- melt-quenched amorphous Si0.5La0.31Mg0.19O1.655: r2SCAN+rVV10 (remark: a learned potential made the glass) density 4.033 g/cm^3, tensile modulus 74.8 GPa, cation coordination number (mean) 5.10, average bond length 2.077 Å, formation energy -3.27 eV/atom